Computed values

HISS gives the (110) surface of Ta2NbMo3 in P4/mmm (6.8 Å film) (remark: doubtful) a density of states within about 0.2 eV of the Fermi level of 0.861 states/eV per atom.
EV93 gives Au6Ag2Ge in Cmmm a density of states within about 0.2 eV of the Fermi level of 0.324 states/eV per atom.
HSE06 predicts that a slab model of the (100) surface of SiTaTi (ca. 11 Å thick, in the ordered crystal's own setting) has a density of states within about 0.2 eV of the Fermi level of 0.534 states/eV per atom.
N12-SX predicts that β-Po has a density of states within about 0.2 eV of the Fermi level of 0.441 states/eV per atom and a mean Fermi velocity of 20.27 10⁵ m/s.
r²SCAN predicts that a nanosheet of CrS8Sb3 in R-3m (2L) has a density of states within about 0.2 eV of the Fermi level of 0.269 states/eV per atom, a spin polarisation near the Fermi level of -4.19 % and a largest spin moment on one atom of 2.543 μB.
r²SCAN gives a (010) slab of Bi3Se3Te in P2_1/m (4.0 Å thick) a density of states within about 0.2 eV of the Fermi level of 0.192 states/eV per atom.
HSE06 gives Co3Ga2V in P4/mmm a density of states within about 0.2 eV of the Fermi level of 0.402 states/eV per atom.
mBEEF predicts that a (100) slab of AlGeSc in Cmcm (9.8 Å thick) has a density of states within about 0.2 eV of the Fermi level of 0.459 states/eV per atom.
GGA-PBEsol predicts that the (010) surface of Ca2LaIr in Pnma (9.6 Å film) has a density of states within about 0.2 eV of the Fermi level of 0.989 states/eV per atom.
r²SCAN predicts that a slab model of the (100) surface of Ga5Mn2 (approximately 9 Å thick, with Al on the outermost Ga sites) has a density of states within about 0.2 eV of the Fermi level of 0.424 states/eV per atom, a spin polarisation near the Fermi level of -24.44 % and a largest spin moment on one atom of 3.592 μB.
r²SCAN gives a (100) slab of Ru2Si in C2/m (19.4 Å thick) a density of states within about 0.2 eV of the Fermi level of 0.704 states/eV per atom.
HSE12 predicts that the (001) surface of Zr3CoGe2 in Pnma (10.4 Å film) has a density of states within about 0.2 eV of the Fermi level of 0.478 states/eV per atom.